First-principles data

compound & space group & case & functional & remark & result \\
\hline
the reaction Ni(dmap)2(g) + 3 SiH2Cl2(g) → NiSi(s) + Hdmap(g) + CH3N(CH3)CH2C(CH3)O(g) + 2 SiHCl3(g) + 2 H2(g) & - & Hdmap: 1-dimethylamino-2-propanol, dmap: 1-dimethylamino-2-propoxide & CCSD(T) with measured sublimation enthalpies and rev-vdW-DF2's formation energy of the solid & - & ΔH_rxn(298 K) -0.69 eV \\
a shorted capacitor of wurtzite Al0.67Sc0.33N (0001) between Mo(110) electrodes & - & 8 cation planes thick, ordered alloy with zigzag chains of the rarer cation, bcc Mo strained to fit the film, abrupt single-domain model, polarized from bottom to top, with one N vacancy in the layer of cation plane 3 from the bottom, one per 83 Å², neutral cell, planes counted from the interface that the polarization points away from & r2SCAN+rVV10 & not checked against measurements & out-of-plane polar cation–anion displacement in cation layer 7 0.53 angstrom; out-of-plane polar cation–anion displacement in cation layer 8 0.56 angstrom \\
TaN (tantalum mononitride) & P6̄m2 & interstitial phosphorus (Pᵢ), P on the N site with the host atom pushed off it, p(P2) = 1 bar, assuming no compound formation & r2SCAN+rVV10 on rescaled r2SCAN geometries & not checked against measurements; the small cell strains the interstitial, raising its energy & base-10 logarithm of the solid solubility of phosphorus at 100 °C in atoms per matrix atom -89.5; base-10 logarithm of the solid solubility of phosphorus at 400 °C in atoms per matrix atom -51.7; base-10 logarithm of the solid solubility of phosphorus at 800 °C in atoms per matrix atom -34.1 \\
reaction AlH3(N(CH3)3)* → AlH2(N(CH3)3)* + H* on Al-terminated Al3Ti(110) precovered with 7.1 Br per nm² & - & 1.4 nm² surface supercell & r2SCAN+rVV10//rev-vdW-DF2 & the same calculation in rev-vdW-DF2 missed its lab check on clean surfaces' barriers; the layer has a lower arrangement that the search missed; the surface itself rearranges; the layer rearranges into a higher form than its reference, and a lower one may exist; the search may have missed a lower arrangement of the layer; may include a further rebuilding of the surface; it binds differently on the clean surface & ΔΔE_TS (covered − clean, each vs. gas phase) 0.49 eV \\
(2×2)-O/Ru(0001), 0.25 ML in hcp hollow sites & - & band of the C-C stretch of CH3 bonded to C (2 modes per cell) at the reacting site after the step ZnEt2 → ZnEt* + Et*, 1.0 nm² supercell & rev-vdW-DF2 & such values missed their lab check in r2SCAN+rVV10; the product may have lower forms & intensity-weighted mean harmonic frequency 990 cm⁻¹ \\
reaction Si(SiH₃)(SnH₃)(OH)-H + F⁻ (Si-H cleavage, aqueous, SiGeSn cluster model) & - & associative attack at 1 molar etchant, with 3 more water molecules included explicitly & LC-ωPBE-D3(BJ)/SMD//B3LYP-D4 & this method missed its lab check & ΔGRC relative to isolated reactants (T = 25 °C) 21.5 kJ mol⁻¹; ΔG(INT) vs. separated reactants (adduct, 25 °C) 40.5 kJ mol⁻¹; relative Gibbs free energy of transition state 2 at 25 °C (Si–H bond cleavage plus 3 H transfers, separated reactants = 0) 94.9 kJ mol⁻¹; relative free energy of the product complex (PC) at 25 °C, with the sum of the isolated reactants set to zero -29.6 kJ mol⁻¹ \\
ordered Hf₀.₅Zr₀.₅O₂ & Pc & tantalum at the hafnium position (TaHf), polar orthorhombic phase, Hf and Zr in alternate (001) planes, charge -2, spin 1/2, about C1 symmetry, nucleus: O with 1 Ta at 2.06 Å, 1 Hf at 2.13 Å and 1 Zr at 2.15 Å, 2.06 Å from the atom with the most spin & r2SCAN on HSE06 geometries & this charge is never the stable one; in a test radical the isotropic part was over 25% off the all-electron value & isotropic ¹⁷O hyperfine constant A_iso -3.86 MHz; anisotropic part b of the ¹⁷O hyperfine interaction (A∥ = a_iso + 2b) -3.43 MHz \\
AlN (aluminum nitride) & - & tantalum at the aluminum position (TaAl), charge -1, spin 3/2, about Cs symmetry, nucleus: N with 3 Al at 1.82 to 1.86 Å and 1 Ta at 2.08 Å, 2.08 Å from the atom with the most spin, mean of 2 alike & HSE06 & sensitive to the k-mesh & ¹⁴N Fermi contact hyperfine constant 2.22 MHz; ¹⁴N anisotropic hyperfine constant b (A∥ = a + 2b) -0.99 MHz; net unpaired spin inside the atomic Voronoi polyhedron 0.144 electrons; net s-electron spin within the atom's projector augmented-wave sphere 0.003 electrons; p-orbital spin population in the atom's PAW sphere 0.040 electrons \\
one Sc atom on free-standing monolayer 1T-PtSe2 with two Se vacancies, one in each face and as close as they can be & - & - & r2SCAN+rVV10 & not checked against measurements; may not be converged; leaving the opening costs more; a lower state that displaces an atom of the sheet isn't counted & energy barrier for passing through the monolayer from its lowest-energy site 0.53 eV \\
SiHMe3 adsorbed on bare Ta(110) & - & coverage 0.81 per nm², intact & r2SCAN+rVV10 & at best metastable, as a reacted form is lower in r2SCAN+rVV10 & slab deformation energy 0.05 eV; adsorbate deformation energy 0.10 eV; interaction energy between the distorted adsorbate and distorted surface -1.00 eV; change in nonlocal dispersion energy on adsorption -0.36 eV \\
reaction AlH(N(CH3)2)2* → AlH(N(CH3)2)* + N(CH3)2* on Al-terminated D023-ZrAl3(110) & - & - & optB88-vdW//rev-vdW-DF2 & this method puts whole depositions too far uphill & reaction energy with each species adsorbed separately -0.06 eV \\
monoclinic HfO2 & P21/c & Nb on Hf's site, in its lowest form at each charge & HSE06 & not checked against measurements & (+/0) thermodynamic transition level above the valence band edge 3.75 eV; dε(+1/0)/dP, referenced to the VBM 14 meV/GPa; rate of change with pressure of EC − ET for the (+1/0) level -14 meV/GPa \\